Q: What does r2SCAN+rVV10 give for initially bare InP(110), after adsorbing 6.1 HBr per nm² (1.47 nm² cell) (remark: a rebuilt layer, which a real surface needn't reach; from a provisional projection)?
A: The mean ICOHP per H–P bond, added H with 1 P neighbours is -6.55 eV and the mean H-P bond order (ICOBI) for added H bonded to 1 P is 0.94.